BaZnPb (space group P63/mmc) by HSE06 → calculated band gap with spin-orbit coupling 0.00 eV
Y2Rh5GaB2 (space group P4/mbm) by r2SCAN → states at the Fermi level per eV per atom of its element (Y 4d) 0.26, states at the Fermi level per eV per atom of its element (Rh 4d) 0.31, states at the Fermi level per eV per atom of its element (Ga 4s) 0.016, states at the Fermi level per eV per atom of its element (Ga 4p) 0.23, states at the Fermi level per eV per atom of its element (B 2p) 0.16
La2GeO4(CO3) (space group P-1) by r2SCAN → elastic constant (C11) 172 GPa, elastic constant (C12) 56.3 GPa, elastic constant (C13) 58.7 GPa, elastic constant (C22) 182 GPa, elastic constant (C23) 71.9 GPa, elastic constant (C33) 175 GPa
V2Cr3 (space group I4/mmm) by r2SCAN → colour CIELAB (L*) 79, colour CIELAB (a*) -2, colour CIELAB (b*) -1, colour CIELAB (C*) 2
Rb2CdZn2Se4 (space group C2/m) by r²SCAN+rVV10 shifted to the HSE06 gap → calculated onset above band gap 0.57 eV, onset of direct absorption at 10 per μm 3.72 eV, direct absorption at 589 nm 0.00 per μm, efficiency of an ideal solar cell 0.5 μm thick by direct absorption 4.7 %
LaZn3Si (space group I4mm) by r2SCAN → formation energy -0.5 eV per atom
BaPdAu2 (space group R-3m) by r2SCAN → quadrupole coupling size (Pd) 124 MHz, highest NQR line (Pd) 37.3 MHz
Hf2NbC3 (space group P-3m1) by r2SCAN → unscreened plasma energy of free electrons 4.79 eV, least unscreened plasma energy over polarisations 4.66 eV, lowest plasmon 21.93 eV, sunlight absorbed by an opaque piece 52 %, daylight through a 10 nm film 40 %, width of hyperbolic range 0.00 eV
TiAuGaAl (space group Pmmm) by r2SCAN → field gradient Vzz (Ti) 0.27 ×10²¹ V/m², field gradient's asymmetry (Ti) 0.84, quadrupole coupling size (Ti) 1.59 MHz, highest NQR line (Ti) 0.314 MHz, field gradient Vzz (Ga) 7.89 ×10²¹ V/m², field gradient's asymmetry (Ga) 0.30
MgMnScS4 (space group C2/c) by r2SCAN → largest spin moment within a sphere 3.69 μB, mean spin splitting in the top 1 eV of filled states 0.036 eV, mean spin splitting in the bottom 1 eV of empty states 0.052 eV, best other order less best altermagnet 5.7 meV per magnetic atom
La2GaSb (space group Cmcm) by r²SCAN+rVV10 → field gradient Vzz (Ga) -6.25 ×10²¹ V/m², field gradient's asymmetry (Ga) 0.37, quadrupole coupling size (Ga) 25.8 MHz, highest NQR line (Ga) 13.2 MHz, field gradient Vzz (Sb) -0.36 ×10²¹ V/m², field gradient's asymmetry (Sb) 0.54
Bi7Ta3O18 (space group P1) by r²SCAN shifted to the HSE06 gap + spin-orbit coupling → refractive index at 589 nm (at 19° from c) 2.44, refractive index at 589 nm (at 8° from b) 2.49, refractive index at 589 nm (at 23° from a) 2.51
GdAl (space group Cmcm) by r2SCAN → states at the Fermi level per eV per atom of its element (Gd 5d) 0.44, states at the Fermi level per eV per atom of its element (Gd 4f) 0.024, states at the Fermi level per eV per atom of its element (Al 3p) 0.21
Hf9Re4Si (space group P63/mmc) by r2SCAN → mean Bader basin volume (Hf) 17.3 Å³, mean Bader basin volume (Re) 23.1 Å³, mean Bader basin volume (Si) 25.0 Å³
LaCm3O4Cl4 (space group Amm2) by r2SCAN → field gradient Vzz (La) 3.12 ×10²¹ V/m², field gradient's asymmetry (La) 0.09, quadrupole coupling size (La) 15.5 MHz, highest NQR line (La) 3.32 MHz
YPdScSe3 (space group Cmcm) by r2SCAN → hole mass (along c) 0.27 m_e, hole mass (along b) 2.1 m_e, hole mass (along a) 2.4 m_e